CrCo2ZnC (P4/mmm, #123) was studied in DFT-r2SCAN, where its ε2 at 0.5 eV excluding the intraband (Drude) term equals 20, its ε2 at 0.75 eV excluding the intraband (Drude) term equals 14, its ε2 at 1 eV excluding the intraband (Drude) term equals 22, its ε2 at 1.25 eV excluding the intraband (Drude) term equals 22, its ε2 at 1.5 eV excluding the intraband (Drude) term equals 27 and its ε2 at 2 eV excluding the intraband (Drude) term equals 22.